Simulation summary

Q: What does PBEsol on HSE06 geometries give for substitutional Ni on the Al site in aluminium nitride (charge -1, spin 1, about Cs symmetry, nucleus: Al with 4 N at 1.83 to 1.91 Å, 3.13 Å from the atom with the most spin, mean of 2 alike)?
A: The quadrupole coupling eQVzz/h of ²⁷Al is -4.82 MHz and the net spin on the atom (in its Voronoi cell) is 0.000 electrons.

Q: What does HSE06 give for substitutional Pb on the Al site in α-aluminum(III) oxide (charge 0, spin 1/2, about C3 symmetry, nucleus: Al with 6 O at 1.83 to 2.01 Å, 3.37 Å from the atom with the most spin, mean of 3 alike)?
A: The quadrupole coupling eQVzz/h of ²⁷Al is -6.17 MHz, the field-gradient asymmetry η is 0.28 and the net spin on the atom (in its Voronoi cell) is 0.000 electrons.